With PET-MAD-S 1.6 (machine-learned potential), we obtain for B at a substitutional site (site 7 of 7) in silicon (Si) (P2221) (substitution level 1/36) a substitutional energy of 0.6 eV.

With hybrid DFT (HSE06), we obtain for a Fe substitutional on Cr in BaCrS2 (P4/nmm) (substitution level 1/8) (remark: doubtful: it includes the strain energy of another functional's geometry) a substitutional energy of 0.4 eV.

Calculations on Ta substituting for Ca (site 2 of 3) in Ca2MgAg3 (P-3m1) (1 in 12) with DFT (PBEsol) yield a substitutional energy of 2.1 eV.

With hybrid DFT (HSE06), we obtain for a Sb substitutional on Sn in SrMg6Sn2 (P4/mmm) (substitution level 1/8) a substitutional energy of -0.4 eV.

Calculations on Ni substituting for Zn in La3Pt4Zn4 (C2/m) (1 in 12) with N12 (remark: doubtful: it includes the strain energy of another functional's geometry) yield a substitutional energy of 0.5 eV.

With DFT (PBEsol), we obtain for Cr substituting for V in VMoRu (P4/nmm) (1 in 8) a substitutional energy of 0.9 eV.

With PET-MAD-S 1.6 (machine-learned potential), we obtain for Y at a substitutional site in bcc gold (substitution level 1/32) a substitutional energy of -2.9 eV.

With BLYP, we obtain for Os substituting for Ir in IrAs3 (Im-3) (1 in 8) (remark: doubtful: it includes the strain energy of another functional's geometry) a substitutional energy of 1.2 eV.

With SevenNet-l3i5 (machine-learned potential), we obtain for a Ge substitutional on As (next to 2 B) in InGaBAs3 (Imm2) (substitution level 1/15) a substitutional energy of 0.3 eV.

With optB88-vdW, we obtain for a Se substitutional on S (site 7 of 10) in Ta3NbMoS10 (Cm) (substitution level 1/30) (remark: doubtful: it includes the strain energy of another functional's geometry) a substitutional energy of 0.7 eV.

With MACE-MPA-0+D3(BJ) (machine-learned potential), we obtain for a Si substitutional on Sb in tetradymite-type Sb2SeTe2 (substitution level 1/14) a substitutional energy of 0.6 eV.

With r2SCAN+SOC, we obtain for a Zn substitutional on In (site 6 of 7) in Ti5In11 (P4mm) (substitution level 1/22) (remark: doubtful: it includes the strain energy of another functional's geometry) a substitutional energy of 0.1 eV.

Calculations on Al substituting for Ge (site 1 of 5) in Ti4GaGe7 (C2) (1 in 28) with r2SCAN+rVV10+SOC (remark: doubtful: it includes the strain energy of another functional's geometry) yield a substitutional energy of 0.0 eV.

With HSE06+D3(BJ), we obtain for a Sb substitutional on S (4-fold site) in Bi2OS2 (Cmme) (substitution level 1/12) (remark: doubtful: it includes the strain energy of another functional's geometry) a substitutional energy of 2.4 eV.

Calculations on a Cd substitutional on Cu (site 2 of 4) in Pd2AuCu9 (P4/mmm) (substitution level 1/36) with hybrid DFT (HSE06) (remark: doubtful: it includes the strain energy of another functional's geometry) yield a substitutional energy of -0.3 eV.

Calculations on a Ta substitutional on Sn (site 1 of 2) in TiSn2PtSe8 (P3m1) (substitution level 1/6) with vdW-DF-cx (remark: doubtful: it includes the strain energy of another functional's geometry) yield a substitutional energy of -1.1 eV.

Calculations on a Bi substitutional on As (site 6 of 7) in Ga5Al3PAs7 (P1) (substitution level 1/14) with DFT (PBEsol) yield a substitutional energy of 1.5 eV.

Calculations on S substituting for Cl (2-fold site) in H8CdCuO4Cl4 (P-1) (1 in 12) with DFT (PBEsol) yield a substitutional energy of 2.3 eV.

Calculations on Pb substituting for Sb in Sc4CSb2 (I4/mmm) (1 in 10) with hybrid DFT (HSE06) yield a substitutional energy of 0.7 eV.

Calculations on a Fe substitutional on Rh in CaRh4P3 (P4/mmm) (substitution level 1/16) with hybrid DFT (HSE06) yield a substitutional energy of 2.0 eV.

With PET-OMat-S (machine-learned potential), we obtain for Zr substituting for Ti in Ti2Te (I4/mmm) (1 in 18) a substitutional energy of 0.1 eV.

Calculations on Co substituting for Ni in MoNiAl10 (R-3) (1 in 4) with hybrid DFT (HSE06) yield a substitutional energy of 0.5 eV.

With PET-MAD-S 1.6 (machine-learned potential), we obtain for S substituting for Bi in Ba2ZnBi2 (C2/c) (1 in 12) a substitutional energy of -1.3 eV.

Calculations on Li substituting for Ru in RuB (P-6m2) (1 in 18) with r2SCAN+SOC (remark: doubtful: it includes the strain energy of another functional's geometry) yield a substitutional energy of 2.3 eV.

With hybrid DFT (HSE06), we obtain for a Cd substitutional on Y in yttrium orthoaluminate (YAlO3) (Pnma) (substitution level 1/8) (remark: doubtful: it includes the strain energy of another functional's geometry) a substitutional energy of 9.3 eV.

Calculations on Zn substituting for Pd (next to 8 Zr) in HfZr3Pd2 (P4mm) (1 in 8) with DFT (PBEsol) yield a substitutional energy of 1.0 eV.

Calculations on P substituting for Se (next to 1 Bi and 2 Sb) in Bi3Sb3Se2Te7 (Cm) (1 in 6) with rVV10 yield a substitutional energy of 1.1 eV.

Calculations on a N substitutional on O (site 2 of 3) in Ag6Mo2O7F3Cl (P3m1) (substitution level 1/14) with r2SCAN+rVV10 (remark: doubtful: it includes the strain energy of another functional's geometry) yield a substitutional energy of 4.0 eV.

With DFT (r2SCAN), we obtain for a P substitutional on O (site 1 of 2) in Cu4O3 (I41/amd) (substitution level 1/12) a substitutional energy of 3.4 eV.

With DFT (PBEsol), we obtain for a C substitutional on N (6-fold site) in ZnHfN2 (P3m1) (substitution level 1/18) a substitutional energy of 3.1 eV.

With DFT (PBEsol), we obtain for a Li substitutional on Cu (6-fold site) in CuFeSb (R-3m) (substitution level 1/8) a substitutional energy of -0.3 eV.

With DFT (PBEsol), we obtain for a Mo substitutional on vanadium in ZrV2B2 (I4/mmm) (substitution level 1/10) a substitutional energy of 0.2 eV.